DFT results

| Compound | Space group | Case | Functional | Remark | Result |
|---|---|---|---|---|---|
| the aqueous cleavage of the In-O bond of In(OH)2(H2O)-OIn(OH)2(H2O) (a cluster model of In2O3) by HF2⁻ | - | 3 further explicit waters, etchant at 1 mol/L, a path on which the metal first binds the new group | ωB97M-V/C-PCM//B3LYP-D4 | this method missed its lab check; the metal has fewer neighbors than in many solids, so may react far more easily than its film; the metal may hold too few waters; ωB97M-V's barriers on metals are below measured ones; forms with a further bridge, which can be much lower, were left out | Gibbs energy of activation at 25 °C taken as the largest increase from the reactants or any preceding minimum 42.3 kJ/mol; decadic logarithm of the Eyring–Polanyi rate per bond in s⁻¹ at 25 °C with etchant at 1 mol dm⁻³ 5.4 |
| α-cristobalite SiO2(101) with 4.9 single silanols per nm² | - | reaction O-MoCl4* + H2O → O-MoCl3(OH)* + HCl (co-reactant's ligand exchange; following O-H* + MoCl5 → O-MoCl4* + HCl; the grafted Mo is bonded to one O of the surface), 1.63 nm² cell | HSE06-D3(BJ)//r2SCAN+rVV10 with a ωB97M-V cluster correction | r2SCAN+rVV10 missed its lab check on barriers; a lower path may exist | activation barrier from the adsorbed state 1.07 eV; energy of the transition state above the separated reactants 0.07 eV; barrier for the back reaction of the adsorbed products 0.35 eV; maximum uphill energy along the full pathway through desorption, from any state to any later one 1.14 eV |
| isolated slab with 6 metal-atom layers built from bulk P42/nmc HfO2 in the (110) orientation | - | indexed on a 3.6 × 3.6 × 5.2 Å cell, at -3% biaxial strain, bare | HSE06 on r2SCAN+rVV10 geometries | not checked against measurements | total energy of the uncleaved crystal at matching strain relative to that of undeformed monoclinic bulk (space group P21/c) 255.8 meV per cation |
| AlN(10-10), with one F on each top Al and one H on each top N, after adsorbing 1.1 HF per nm² | - | 0.93 nm² cell | r2SCAN+rVV10 | from a provisional projection | mean ICOHP per H-F bond, added H with 1 F neighbors -9.37 eV; ⟨ICOBI⟩(H–F), added H, CN_F = 1 0.67 |
| amorphous InGaZnO4 of low density (5.53 g/cm³) | - | O atom (neighbours Ga at 1.85 Å (which has 4 O), Zn at 1.86 Å (2 O), Ga at 1.87 Å (4 O); 3.16 Å from the defect) at an O vacancy (charge +1; the missing O was bonded to 2 Ga and 2 Zn; nearest metals Zn at 1.8 Å, Ga at 2.1 Å, Ga at 2.4 Å, Zn at 2.6 Å and Ga at 3.1 Å) | DFT (r2SCAN) | not checked against measurements; a learned potential made the glass; this form is never the stable one in HSE06 | oxygen-17 isotropic hyperfine coupling (HFC) -71.0 MHz; ¹⁷O HFC tensor principal value of least magnitude -52.0 MHz; ¹⁷O hyperfine principal value (intermediate in magnitude) -52.0 MHz; largest-magnitude principal value of the ¹⁷O hyperfine tensor -110 MHz |
| amorphous carbon-doped silicon oxide (SiCOH) with a methyl/Si molar ratio of unity (represented by Si22C22O33H66) | - | reaction Si-O + HCl → Si-Cl + H-O of one molecule with one Si-O bond, at one 1.65 Å bond picked for a low product, with the attacked Si bonded to 3 O and 1 C, and the leaving O to 2 Si at an angle of 128° to the bond, before the molecule comes | r2SCAN+rVV10 | the glass is a bond-switching model | net Bader charge of the silicon atom under attack 3.14 e; AIM charge on the departing oxygen atom -1.64 e |
| SrRuO3/t-PbTiO3 (P4mm)/SrRuO3 (001) junction with SrO-terminated electrodes at zero bias (short circuit) | - | 13 cation planes thick, ending in TiO2, cubic perovskite SrRuO3 strained to fit the film, abrupt single-domain model, polarity named as it started | RPBE on r2SCAN+rVV10 geometries | the same calculation in HSE06 missed its lab check; the film lost most of its polarization as it relaxed; sensitive to spin | n-type Schottky barrier with polarisation pointing away from the interface 0.81 eV; Φn (P pointing toward the interface) 0.33 eV; hole Schottky barrier height with polarization pointing away from the interface 0.79 eV; hole injection barrier at the electrode to which the polarization points 1.28 eV |
| MoCl5(ads) on clean Cu(111) | - | coverage 1.14 per nm², intact | vdW-DF2 | the same calculation in r2SCAN+rVV10 missed its lab check | Ead (negative values indicate attraction to the surface) -1.83 eV |
| otherwise H-saturated Si(001)(2×1) containing rebonded SB steps | - | reaction Ga(CH3)3(g) → Ga(CH3)2* + CH3* (dissociative adsorption) at the two atoms of the upper terrace's last dimer (bare Si and bare Si), 4.73 nm² cell | r2SCAN+rVV10 | a bare dimer is flat rather than buckled in some state | product-state bond length of the newly formed Ga–Si bond 2.40 angstrom; product-state bond length of the newly formed C–Si bond 1.89 angstrom |
| 4H-silicon carbide | - | aluminum replacing silicon, 4H polytype, charge 0, spin 1/2, on the hexagonal site of Si, about C1 symmetry, nucleus: Si with 4 C at 1.86 to 1.90 Å, 1.86 Å from the atom with the most spin | r2SCAN on HSE06 geometries | the cell is far too small for this state; sensitive to the k-mesh | atomic spin population (Voronoi partitioning) 0.003 electrons |
| clean (110) surface of molybdenum | - | bis(tert-butylimido)bis(dimethylamido)molybdenum adsorbed on a full inhibitor layer of butylphosphonic acid (bound by BuPO3H2 → PC4H10O3* + ½ H2; 5.9 per nm²), less one molecule per cell,, 1.54 nm² cell | transition-state theory on optB88-vdW//r2SCAN+rVV10 | not checked against measurements; the reference layer relaxed to a lower form; with estimated vibrations | log10 k_des (k_des in s⁻¹) for desorption of the intact molecule at 150 °C 10.1; log10 k_des (k_des in s⁻¹) for desorption of the intact molecule at 250 °C 12.0 |
| [AuCl(OH)(H2O)2]⁺ dissolved in water | - | square planar, singlet | ωB97M-V/SMD//B3LYP-D4 with no outer waters | - | partial charge on Au from IAO population analysis 1.40 e; partial charge of the coordinated chlorine atom in the intrinsic atomic orbital basis -0.42 e; average H2O ligand charge (IAO) 0.23 e; q_IAO(OH ligand) -0.43 e; IAO charge on the most positive H 0.465 e |
| cubic ruthenium aluminide (RuAl) | Pm-3m, #221 | free-standing (110) slab, 2.95 nm thick,, 14 atomic layers, 300 K, current along [1-10] | DFT (r2SCAN) | not checked against measurements; magnetic here, unlike the bulk, perhaps spuriously; functionals differ widely on its moments | conductance per unit width in the ballistic limit 35.2 G₀/nm; specific ballistic conductance Gb/A 0.923 ×10¹⁵ S/m²; ballistic conductance per unit area normalised by its bulk value 0.678; σ/σ_bulk (same constant τ) 0.569; ratio of majority-spin to total ballistic conductance 46 % |
| clean (0001) surface of ruthenium | - | H2O adsorbed on a full inhibitor layer of ethanol (bound by EtOH → C2H5O* + ½ H2; 5.7 per nm²), 1.57 nm² cell | r2SCAN+rVV10 | includes a rearrangement of the surface | adsorption-induced dipole moment per cell, positive if its positive end points away from the surface -0.06 e Å; change in work function upon adsorption 0.06 eV; zero-point energy (ZPE) contribution to the adsorption energy 0.04 eV; entropy change upon adsorption within the harmonic approximation, T = 250 °C, p = 1 bar -160 J/(mol K) |
| amorphous In-Ga-Zn oxide (In:Ga:Zn = 3:1:2) | - | O atom (bonded to 2 In and 2 Zn; 3.33 Å from the defect) at an O vacancy holding one H (charge +1; as H on metal; the missing O was bonded to 3 In and 1 Zn; nearest metals Zn at 2.0 Å, In at 2.2 Å, In at 2.5 Å, In at 2.5 Å and In at 3.6 Å) | DFT (r2SCAN) | not checked against measurements; a learned potential made the glass; without the cell's charged background, about 0.2 eV higher per unit of positive charge; with the core hole its sign may differ | initial-state O 1s core-level binding energy shift relative to the O average in the defect-free film 0.43 eV; ΔEB(O 1s, initial state) with respect to the same site in the defect-free cell 0.07 eV |
| In2O3 with an amorphous structure | - | O atom (bonded to 4 In at 2.05 to 2.42 Å), defect-free, quenched sample 1 | HSE06 on r2SCAN geometries | such values missed their lab check; a learned potential made the glass | ¹⁷O quadrupolar coupling constant C_Q 1.69 MHz |
| adsorbed CO on the Si-terminated (111) surface of C54-phase TiSi2 at a preadsorbed Si coverage of 13.2 atoms nm⁻² | - | 1.36 nm² cell | r2SCAN+rVV10//rev-vdW-DF2 | the same calculation in rev-vdW-DF2 missed its lab check on clean surfaces; the surface itself rearranges; the search may have missed a lower arrangement of the layer | adsorption energy, with more negative values meaning stronger binding -0.87 eV; coverage-induced change in adsorption energy from the clean surface (positive if weaker) 0.50 eV |
| reaction Al(CH3CH(CH2)CH3)3* → Al(CH3CH(CH2)CH3)2* + CH3CH(CH2)CH3* on Al/Ni-terminated NiAl(110) precovered with 1.8 (Cp) per nm² | - | 1.64 nm² cell | rev-vdW-DF2 | this method missed its lab check on clean surfaces' barriers; the saddle has no imaginary mode on a rigid slab; getting through the layer probably has a higher barrier; it binds differently on the clean surface | coverage-induced shift of the transition-state energy from its clean-surface value, both relative to the gas phase 0.41 eV |
| surface-hydroxylated m-ZrO2(-111) (4.5 OH_br/nm²) | - | C atom (in C7H12NOZr; bonded to H, 2 C and Zr; one of 5 alike) of the adsorbed product of the step O-Zr(C5H5)(NMe2)2* + H2O → O-Zr(C5H5)(NMe2)(OH)* + HNMe2 (earlier: ZrCp(NMe2)3 binds at O-H and loses NMe2 as HNMe2), coverage 0.75 per nm² | r2SCAN ΔSCF on r2SCAN+rVV10 geometries | not checked against measurements; the product may have lower forms | core-level C 1s binding-energy shift (relative to C bonded to H, 2 C and Zr in gaseous ZrCp(NMe2)3) -0.38 eV; initial-state part of the C 1s shift (relative to C bonded to H, 2 C and Zr in gaseous ZrCp(NMe2)3) 0.41 eV; final-state (screening) part of the C 1s shift (relative to C bonded to H, 2 C and Zr in gaseous ZrCp(NMe2)3) -0.79 eV |
| thermal Ni2Si ALD with the precursor NiCl2 followed by the co-reactant Si2H6 on nickel-terminated δ-phase Ni2Si(100) (lattice constants b < a < c) | - | doses: 10 Pa for 2 s then 100 Pa for 10 s, with 5 s purges | a mean-field microkinetic model on rev-vdW-DF2 (worse than guessing on published processes) | this model missed its lab check; growth from the precursor alone may be false; some by-products' volatility is assumed; saturation is unsure, as dense layers rebuild the surface; by-products leave only because the model's crowding weakens their binding; self-limited growth, off the film's composition; the amount may depend on the film's assumed reach; growth may be false, as a reactant would probably just condense | net areal density of Ni atoms added per cycle at 100 °C 15 atoms/nm²; net areal density of Si atoms added per cycle at 100 °C 31 atoms/nm² |
| monoclinic (P21/c) ZrO2 with Gd on 3.12% of the cation sites and Nb on 3.12% of the cation sites | - | stress-free, one quasi-random Zr30GdNbO64 cell | DFT (r2SCAN) | not checked against measurements | pseudocubic short-axis length 5.159 angstrom; median of the three pseudocubic lattice parameters 5.232 angstrom; max(apc, bpc, cpc) 5.334 angstrom |
| interstitial O in non-crystalline In-Zn oxide of metal ratio In:Zn = 5:1 | - | at a site where it rests at charge 0 as a peroxide ion, with O bonded to Zn at 2.05 Å, In at 2.30 Å, In at 2.37 Å, and O bonded to In at 2.12 Å, In at 2.23 Å, In at 2.39 Å, Fermi level at the conduction band minimum, against ½O2 | hybrid DFT (HSE06) | a learned potential made the glass; not checked against measurements, and a related check on crystals missed; a single hole may be bound too weakly; one site in one model; includes a lasting rearrangement of the glass | ΔEf (charge -1) 0.28 eV |
| amorphous SiBCN (hydrogen content 8 at.%, cell composition Si28B24N54C8H10) | - | reaction Si-C + HF → Si-F + H-C of one molecule with one Si-C bond, at one 1.96 Å bond picked as typical, with the attacked Si bonded to 3 N and 1 C, and the leaving C to 1 B and 3 Si at angles of 80°, 108° and 134° to the bond | r2SCAN+rVV10 | this method missed its lab check on reaction energies; the glass is a bond-switching model; other bonds change too; this glass's gap and easiest reactions may be those of defects; the molecule splits at another bond first | reaction Gibbs energy at 25 °C and 1 bar partial pressure of each gas -0.04 eV; reaction Gibbs energy at 400 °C and 1 bar partial pressure of each gas 0.59 eV; reaction Gibbs energy at 900 °C and 1 bar partial pressure of each gas 1.42 eV |
| amorphous multicomponent oxide with In, Ga and Zn cations in a mole ratio of 1:2:1 | - | O atom (bonded to 2 In, 1 Ga and 1 Zn; 3.89 Å from the defect) at interstitial H (charge +1; as a hydroxyl; nearest metals Ga at 2.4 Å, In at 2.6 Å, In at 2.7 Å, In at 2.9 Å and In at 3.0 Å) | HSE06 on r2SCAN geometries | such values missed their lab check; a learned potential made the glass | ¹⁷O quadrupolar coupling constant C_Q 1.31 MHz |
| clean (110) surface of tungsten | - | reaction [C4H10N]* + MoCl5 → Cl* + [C4H10N]MoCl4* at a full inhibitor layer of butylamine (bound by BuNH2 → C4H10N* + ½ H2; 6.1 per nm²), less one molecule per cell,, 1.48 nm² cell, gas at 10 Pa | transition-state theory on rev-vdW-DF2//r2SCAN+rVV10 | not checked against measurements; from a constrained structure, not a true saddle; the adsorbed precursor is ionized, so this holds only at about one per cell; the rate leaves out the wait in a deeper state, so may be far too fast; the top may be a constrained point on the way into the layer; with estimated vibrations | log10(r_net / s⁻¹) per site at 250 °C, competing reactions neglected 2.7; log10(r_net / s⁻¹) per site at 400 °C, competing reactions neglected 2.2; log10(r_net / s⁻¹) per site at 550 °C, competing reactions neglected 1.4 |
| interstitial H in amorphous In-Ga-Zn-O with an In:Ga:Zn atomic ratio of 2:3:1 | - | charge -1, as a hydroxyl whose O is bonded to Zn at 2.18 Å, In at 2.20 Å, In at 2.28 Å, with the next O 1.66 Å from H | DFT (r2SCAN) | a learned potential made the glass; this method's wavenumbers just missed their lab check | O-H stretching mode frequency (harmonic) 3026 1/cm; oxygen–hydrogen bond length 1.001 angstrom; QB(H) 0.60 e |
| neutral Ba atom interacting with a neutral Pb atom in vacuum | - | lowest electronic state found, relative to the separate atoms | scalar-relativistic LDA | not checked against measurements; lacks spin-orbit coupling, which matters here | pair potential V(r) at r = 1.2 Å 165.7 eV; pair potential V(r) at r = 1.3 Å 112.5 eV; pair potential V(r) at r = 1.4 Å 77.46 eV; pair potential V(r) at r = 1.5 Å 53.63 eV; pair potential V(r) at r = 1.6 Å 37.10 eV; pair potential V(r) at r = 1.8 Å 17.29 eV |
| (21-34) twin in hcp Re | - | - | DFT (r2SCAN) | - | largest cavity radius, center to nearest nucleus 2.19 angstrom |
| monoclinic ordered Sc0.125Al0.875N | Cm, #8 | barium replacing scandium, an ordered alloy, in the growth that favours it most, with chemical potentials relative to the elements of -0.48 eV for Ba and -3.33 eV for Sc | r2SCAN with HSE06 band edges + a polaron self-interaction correction | the host itself is unstable; the chemical potentials are unsure; not converged with the cell's size; not checked against measurements | formation energy E_f of the defect with charge 0 for a Fermi level at the top of the valence band 4.89 eV |
| gaseous O3 | - | 10 Pa in 100 Pa of N2 | unimolecular rate theory on ωB97M(2)//PBE0-D3(BJ) | the same calculation in ωB97M-V missed its lab check on main-group rates | upper-limit log10 k_tot (k_tot in s⁻¹), single-step unimolecular dissociation, all channels, 100 °C -1.8; upper-limit log10 k_tot (k_tot in s⁻¹), single-step unimolecular dissociation, all channels, 200 °C 0.3; upper-limit log10 k_tot (k_tot in s⁻¹), single-step unimolecular dissociation, all channels, 300 °C 1.6; upper-limit log10 k_tot (k_tot in s⁻¹), single-step unimolecular dissociation, all channels, 400 °C 2.5; lower-limit temperature for total one-step unimolecular decomposition at 0.01 s⁻¹ 90 °C |
| L12 AuCu3 | Pm-3m, #221 | r2SCAN structure | r2SCAN + Boltzmann transport with a constant mean free path | not checked against measurements | [ρ(B) − ρ(0)]/ρ(0) (orbital, B ⊥ J, mean of three axes, Bλ = 100 T nm) 2.4 %; [ρ(B) − ρ(0)]/ρ(0) (orbital, B ⊥ J, mean of three axes, Bλ = 1000 T nm) 44 %; orbital Δρ∥/ρ0 averaged over three axes at Bℓ = 100 T·nm 0.50 %; orbital Δρ∥/ρ0 averaged over three axes at Bℓ = 1000 T·nm 9.4 % |
| aqueous Si–Si hydrolysis of the silicon model cluster Si(OH)3–SiH3 | - | 2 further explicit waters, in pure water, associative path | PBE0-D3(BJ)/SMD//B3LYP-D4 | this method missed its lab check; a structure keeps a stray imaginary mode | G(Int3) − G(separated reactants) at 25 °C (Int3: bond cleaved, new group on the centre) 81.7 kJ/mol |